PBEsol gives Pb2ZrTiO6 (space group Pm) a static permittivity of 30.1. When PbZr0.5Ti0.5O3 (alloy) is measured, the static permittivity is 625 (bulk ceramic). optB88-vdW gives MoPt (space group P-6m2) (on the lattice of MoRu) a resistivity times mean free path, ρλ (in the basal plane) of 6.114 10⁻¹⁶ Ω m² and a resistivity times mean free path, ρλ (along c) of 6.112 10⁻¹⁶ Ω m². PBEsol gives Al3NPAs (space group P3m1) a bulk modulus of 94 GPa. HSE06 predicts that Sr4CaO5 (space group I4/m) (remark: doubtful) has a mean electron mass of 0.52 m_e. vdW-DF3-opt1 gives B19 MoRh an energy of formation of -0.22 eV/atom. r2SCAN+D3(BJ) gives Cu2BrI (space group P42cm) a hole mass (harmonic mean over directions) of 0.816 m_e. TM gives PtB2 (space group Pmmn) a volume of 9.7 Å³/atom. SevenNet-0 (machine-learned potential) predicts that Ag2CdGeSe2Te2 (space group C2) has a lowest optical phonon at the zone centre (negative if imaginary) of 24.89 cm⁻¹. PET-OMat-S (machine-learned potential) predicts that CdAs2 (space group I4122) (-4.5% biaxial strain in the (110) plane, other dimensions held) has a lowest optical phonon at the zone centre (negative if imaginary) of 37.65 cm⁻¹. HSE06 predicts that LiAgTe (space group Cmme) has an energy of formation of -0.62 eV/atom. r²SCAN gives Bi2CrAlO6 (space group R3) (on the lattice of Bi2CrGaO6) a largest spin moment on one atom of 2.558 μB. PBEsol gives BaMgB2O5 (space group C2) a static permittivity of 8.4. PET-OMat-S (machine-learned potential) predicts that Cu2C (space group Fm-3m) has a volume of 10.2 Å³/atom. HSE06 predicts that NiV2Te4 (space group C2/m) has an energy of formation of -0.34 eV/atom. r2SCAN+D3(BJ) gives Cs3NbSe3Te (space group R3m) a computed band gap of 2.20 eV. HSE06 predicts that SnGe2Sb2Te6 (space group R3m) (at 2 GPa) has a computed band gap of 0.00 eV. PBEsol predicts that HfNb2MoO6 (space group R3) has a lowest optical phonon at the zone centre (negative if imaginary) of 106.1 cm⁻¹. LDA predicts that CdSn (space group Pm-3m) (on the lattice of InSn) (remark: without LO-TO splitting) has a top optical phonon of 72 cm-1. PET-OMat-S (machine-learned potential) predicts that SrCu2GeS2Se2 (space group C2) has a shear modulus (Hill average) of 15.55 GPa, a Young's modulus (Hill average) of 40.85 GPa, a Poisson's ratio (Hill average) of 0.314, a longitudinal speed of sound in a polycrystal of 3.531 km/s, a transverse speed of sound in a polycrystal of 1.840 km/s and an elastic Debye temperature of 215.5 K. LDA predicts that CaIrB (space group P-6m2) (remark: without LO-TO splitting) has a top optical phonon of 680 cm-1. PBEsol predicts that Al2In2N2PAs (space group P1) has a highest zone-centre vibration of the computed cell of 674.4 cm⁻¹ and an energy of mixing from In4N2PAs and Al4N2PAs in the I-4 structure of -12.37 meV/atom. r²SCAN gives B2NP (space group I-42d) (-1% uniaxial strain along [100]) a computed band gap of 2.59 eV. r2SCAN+SOC gives Ag2CdSiS2Se2 (space group Fmm2) a computed smallest direct gap of 1.114 eV. HISS gives TiRhCo2 (space group P4/mmm) a computed band gap of 0.00 eV.